Computed values

[Ru(C₂H₈N₂)(OH)(H₂O)₃]²⁺(aq), octahedral, doublet, ligand bound by 2 amine N; ligand, in any protonation state: ethylenediamine by ωB97M-V/SMD//B3LYP-D4 with 12 explicit outer waters → total IAO charge on the outer water molecules 0.40 e
tmeda adsorbed on Co/Si-terminated CoSi(100), tmeda: tetramethylethylenediamine by rev-vdW-DF2 → ΔZPE_ads 0.11 eV, net charge of the adsorbed species by Bader analysis 0.11 e, ΔΦ (after minus before adsorption) at one adsorbate per 1.17 nm² -1.45 eV, harmonic ν_max of the adsorbate 3040 cm^-1
aqueous-phase ligand exchange between [Ti(OH)₄(H₂O)₂] and H₄SiO₄ yielding [Ti(H₃SiO₄)(OH)₃(H₂O)₂] + H₂O, ligand, in any protonation state: silicate by DLPNO-CCSD(T)/CBS//B3LYP-D4 plus ωB97M-V/SMD solvation with no outer waters (remark: not checked against measurements, and ωB97M-V/SMD's mean absolute error on binding constants is 8.1 log units) → logarithmic equilibrium constant log K at 25 °C 4.0
the reaction CH3CNCH3* → CH3CNCH2* + H* on Al-terminated θ-CuAl2(001) by harmonic transition-state theory on RPBE//rev-vdW-DF2 → lg(k_fwd/s⁻¹) at 200 °C 3.8, lg(k_fwd/s⁻¹) at 300 °C 5.2, lg(k_fwd/s⁻¹) at 400 °C 6.3, base-10 logarithm of the per-site reverse rate constant in s⁻¹ at 300 °C and unit coverages 7.1
clean (110) facet of W, reaction Zr(NMe2)4 → C8H23N4Zr* + H* (by C-H scission; Zr(NMe2)4 = tetrakis(dimethylamido)zirconium), simulation cell cross-section 1.13 nm² by r²SCAN+rVV10 (remark: this method missed its lab check on barriers) → ΔE‡ (from the adsorbed state) 0.39 eV, ETS − E(separated reactants) -3.78 eV
interstitial H in amorphous In-Ga-Zn oxide (In:Ga:Zn = 3:1:1), mean over samples by HSE06 (relaxed in HSE06) (remark: a learned potential made the glass; not checked against measurements; the RPA puts such levels lower in energy; some of its traps are shallow in r2SCAN, and may ionise in a larger cell) → trap depth below EC of the (+1/-1) level, with the energetically preferred site taken for each charge -0.71 eV
bare (100) face of TiN, reaction RuO4 → RuO3* + O* at a full inhibitor layer of 1,3-dimethylimidazol-2-ylidene (bound by IMe → C5H7N2* + ½ H2; 3.4 per nm²), simulation cell cross-section 1.78 nm² by optB88-vdW//r²SCAN+rVV10 (remark: not checked against measurements; from a constrained structure, not a true saddle; its electronic state is in doubt; other bonds change too) → ETS − E(separated reactants) -4.97 eV, shift of the transition-state energy by the inhibitor, inhibited less uninhibited surface, each at its best site 1.10 eV
transition state of boron in-diffusion at the silicon-terminated CoSi₂(111) surface, B at 2.0 at./nm², between its strongest binding sites on the surface and within 2.58 Å below it by rev-vdW-DF2 → maximum host-atom displacement 0.79 Å, energy penalty for host lattice deformation 2.09 eV
Si-Si scission by NH₃(aq) (Si model cluster: Si(SiH₃)(OH)₂-SiH₃), 3 additional explicit H₂O, etchant at 1 mol L⁻¹, associative reaction path by ωB97M-V/C-PCM//B3LYP-D4 (remark: this method missed its lab check) → Gibbs free energy of activation ΔG‡ at 25 °C for the greatest climb from the reactants or any previously reached minimum 93.5 kJ/mol, base-10 logarithm of the per-bond Eyring rate in s⁻¹ at 25 °C and an etchant concentration of 1 mol L⁻¹ -3.6
beryllium- and hafnium-codoped wurtzite AlN, with 25% and 25% of cation sites occupied, respectively, stress-free, Al₂₄Be₁₂Hf₁₂N₄₈ SQS supercell, one configuration by r²SCAN (remark: the same calculation in r2SCAN+rVV10 missed its lab check) → ε∞ perpendicular to c 5.14, optical dielectric constant along the c-axis 5.42
SnCl₂⁻ formation through loss of neutral H₂O in DEA to gaseous SnCl₂(OH₂) by CCSD(T)//ωB97X-D3(BJ) (remark: not checked against measurements) → thermodynamic threshold energy at 0 K -0.97 eV
gas-phase dissociative ionization e⁻ + Ir(allyl)(CO)3 → Ir(allyl)(CO)2⁺ + CO + 2 e⁻ by B2GP-PLYP-D3(BJ)//ωB97X-D3(BJ) (remark: not checked against measurements) → thermodynamic threshold energy at 0 K 9.17 eV
a-In–Ga–Zn–O with cation ratio In:Ga:Zn = 2:3:1, 10 non-hydroxyl O atoms (those within 4 Å of the defect) at interstitial H (charge +1; as a hydroxyl; nearest metals Ga at 2.4 Å, In at 2.6 Å, In at 2.9 Å, Zn at 3.0 Å and Ga at 3.1 Å) by r²SCAN (remark: not checked against measurements; a learned potential made the glass; includes a lasting rearrangement of the glass; without the cell's charged background, about 0.2 eV higher per unit of positive charge) → average initial-state O 1s core-level binding energy shift relative to the same atoms in the defect-free structure 0.00 eV
the gas-phase dissociative electron attachment e⁻ + NiCl2 → NiCl⁻ + Cl by B2GP-PLYP-D3(BJ)//ωB97X-D3(BJ) (remark: not checked against measurements; a ground state's spin is unsure) → thermodynamic threshold energy at 0 K 2.61 eV
CHF₃ adsorbed on amorphous SiO₂ functionalized with Si-CH₃ groups at 4.1 per nm², molecular adsorption, coverage 0.69 nm⁻² by RPBE-D3//r²SCAN+rVV10 (remark: not checked against measurements; one small patch, and a learned potential made the glass) → adsorption energy (negative if bound) -0.35 eV
(2×1)-reconstructed Si(100) surface with one Si–OH and one Si–H per dimer, all Si–OH on the same side of the row, C atom (in a molecule with no bond to the surface; bonded to 2 H, O and C) of intact adsorbed EtOH, adsorbate coverage of 0.85 per nm² by HSE06 ΔSCF on r²SCAN+rVV10 geometries (remark: not checked against measurements) → core-level C 1s binding-energy shift (relative to C bonded to 2 H, O and C in gaseous EtOH) -1.47 eV
amorphous In-Ga oxide (In:Ga = 3:1), In atom (neighbours O at 2.09, 2.10, 2.13, 2.21 and 2.21 Å; nearest metal In at 3.24 Å; 2.32 Å from the defect) at an O vacancy (charge +1; the missing O was bonded to 3 In and 1 Ga; nearest metals Ga at 1.8 Å, In at 2.3 Å, In at 2.4 Å, In at 3.2 Å and In at 3.7 Å) by r²SCAN (remark: a learned potential made the glass; it may ionize in a larger cell; this form is never the stable one in HSE06) → s-channel spin population in the atom's projector augmented-wave sphere 0.005 electrons, spin-up minus spin-down p occupancy of the atom's PAW sphere 0.005 electrons, d contribution to the atomic spin moment inside the PAW sphere 0.003 electrons
polar Pca2₁ ZrO₂ containing Ba on 3.12% of cation sites together with compensating O-site vacancies on 1.56% of O sites, (111) film biaxially strained by 0%, one Zr₃₁BaO₆₃ SQS, P reversal in 32 f.u., lowest path found, path unconstrained by PBEsol (remark: not checked against measurements) → energy barrier to polarisation reversal, ΔEb 43.3 meV per formula unit
the reaction CH3CH2CH2CH2* → CH3CH2CH2CH* + H* on Ir(111) by rev-vdW-DF2 (remark: not checked against measurements) → reaction energy at infinite separation of the adsorbed species -0.17 eV
MeNH2 adsorbed on bare anatase TiO2(101), molecular adsorption, coverage 0.86 nm⁻² by ωB97M-V//r²SCAN+rVV10 → adsorption energy (negative if bound) -1.48 eV
GaN(0001) surface with 3/4 ML OH and 1/4 ML H₂O atop Ga, after substitution of Cl for 2.9 OH per nm², 1.05 nm^2 surface supercell by r²SCAN+rVV10 (remark: the polar slab has an unscreened field; the starting surface has a lower form) → initial mean Bader charge of surface Ga later bonded to 1 added Cl 1.74 e, average Bader charge on surface Ga atoms with 1 added Cl, after surface modification 1.66 e, mean interatomic distance, prior to modification, along the Ga–N back bonds that stay intact, for surface Ga binding 1 added Cl 1.948 Å, mean d(Ga–N) of intact back bonds, post-modification, surface Ga with 1 added Cl 1.943 Å
C on an interstitial site of the asymmetric 53° grain boundary (12,-10,-2,3)/(-4,-6,10,13) of hcp Ru, site ranked 2 of 123 by stability with a machine-learned interatomic potential (1 = most stable), 0.77 solute atoms/nm² by LAK + Landauer transport (remark: the same calculation in r2SCAN missed its lab check on pure metals' clean boundaries) → solute-induced increase in specific grain boundary resistance -0.010 fΩ m², area-normalized resistance 0.785 fΩ m², average electron reflection probability on incidence from the (12 -10 -2 3) grain 51.9 %, average electron reflection probability on incidence from the (-4 -6 10 13) grain 59.1 %, Landauer conductance divided by cross-sectional area 0.7067 ×10¹⁵ S/m²
hydrogenated amorphous silicon carbide (SiC:H) with 42% H (modelled as Si40C44H60), one He atom, at one cell's bottleneck, in a ring of 14 Si and 14 C atoms, centred 1.23 Å from the nearest atom of the undisturbed glass, closest contact He to H 1.78 Å by r²SCAN on r²SCAN+rVV10 geometries (remark: not checked against measurements; the glass is a bond-switching model) → Ea for permeation (highest transition state on the easiest route through the glass vs. the free gas) 0.64 eV, bottleneck energy of the easiest diffusion path through the glass, relative to the most stable site 0.61 eV
baddeleyite-type HfO₂, Agᵢ center, total spin moment of 0 μB in the +3 charge state and 1 μB in the +2 charge state by HSE06 (remark: such energies were too low in their lab check) → classical (Franck-Condon) emission energy for radiative electron capture at charge +3 3.43 eV, vertical optical ionization energy, electron to the conduction band, initial charge state +2 5.68 eV
amorphous indium gallium oxide with an atomic In:Ga ratio of 1:2, Ga atom (neighbours O at 1.84, 1.85, 1.86 and 1.88 Å; nearest metal Ga at 2.87 Å; 2.15 Å from the defect) at an O vacancy (charge +2; the missing O was bonded to 4 Ga; nearest metals Ga at 2.1 Å, Ga at 2.1 Å, Ga at 2.1 Å, Ga at 2.2 Å and Ga at 3.3 Å) by r²SCAN ΔSCF (remark: not checked against measurements; a learned potential made the glass; without the cell's charged background, about 0.2 eV higher per unit of positive charge) → Ga 2p core-level shift (CLS) from the mean Ga binding energy in the pristine film 0.68 eV
SiBCN (amorphous, 8 at% H, model formula Si₂₈B₂₄N₅₄C₈H₁₀), one CO molecule by PBE0-D3(BJ) on r²SCAN+rVV10 geometries (remark: not checked against measurements; the glass is a bond-switching model; for the intact gas, which may also react with the glass; may be too low, as a cell with no path isn't counted) → median Ea for permeation (highest transition state on the easiest route through the glass vs. the free gas, n = 4 cells) 0.88 eV
reaction 2 TiI4(g) + SiCl4(g) + 4 H2(g) → TiSi(s) + TiCl4(g) + 8 HI(g) by r²SCAN+rVV10//rev-vdW-DF2 (remark: this method missed its lab check, putting depositions too far uphill) → ΔE_rxn (electronic) 5.98 eV, Gibbs free energy of reaction at 200 °C and 1 bar partial pressure of each gas 4.27 eV, Gibbs free energy of reaction at 300 °C and 1 bar partial pressure of each gas 3.96 eV, Gibbs free energy of reaction at 400 °C and 1 bar partial pressure of each gas 3.66 eV
clean Si(001)-2×1, reaction Si2H6(g) → Si2H5* + H* (dissociative adsorption) at neighbouring atoms of two dimers in one row (bare Ge and bare Ge), 2.36 nm² cell by HSE06-D3(BJ)//r²SCAN+rVV10 (remark: r2SCAN+rVV10 missed its lab check on barriers; a state with two lone dangling bonds may have a lower, spin-polarized form) → transition-state energy relative to the adsorbed state 0.64 eV, saddle-point energy relative to the separated reactants -0.17 eV, energy barrier of the reverse step 1.74 eV, overall reaction barrier, maximum energy rise from any state to a subsequent state 0.64 eV
ZnInGaO4 (R3m), Pt on Zn's site, ordered model, charge +2, 2 unpaired electrons, no free-carrier scattering, 1e20 defects/cm³ by r²SCAN + T-matrix and Boltzmann transport (remark: this method missed its lab check on dopants that give free carriers; the defect's scattering is probably a little low; leaves out scattering by the defect's spin or reorientation; the real, disordered material conducts heat much less well) → κL (⊥ c, 300 K) 15.8 W/(m K), κL ∥ c at room temperature 12.3 W/(m K)
vacant N site near the interface of SiO₂ on Si₃N₄, a-Si₃N₄ side, 5.8 Å from interface 1, site with 3 Si nearest neighbors by HSE06 (remark: one site in one model) → net magnetic moment (spin only) in charge state -1 0.00 Bohr magnetons, minimum Si–Si distance across the vacancy (q = -1) 2.38 Å
Cu–Hg pair (neutral atoms, isolated), lowest state identified, atoms colliding head-on, vs. initial relative kinetic energy by scalar-relativistic LDA (remark: not checked against measurements) → internuclear separation at closest approach for E = 1000 eV 0.665 Å, internuclear separation at closest approach for E = 3000 eV 0.4899 Å
amorphous gallium zinc oxide with an atomic Ga:Zn ratio of 2:1, O atom (bonded to 3 Ga; 3.11 Å from the defect) at interstitial H (charge -1; as a hydroxyl; nearest metals Ga at 2.5 Å, Ga at 2.5 Å, Zn at 2.9 Å, Ga at 3.0 Å and Ga at 3.2 Å) by LAK on r²SCAN geometries (remark: such values missed their lab check; a learned potential made the glass; metals trap two of the electrons, and in HSE06 such forms are almost never as stable as charge +1; includes a lasting rearrangement of the glass; the sign means little, as η is near 1) → ¹⁷O C_Q -5.62 MHz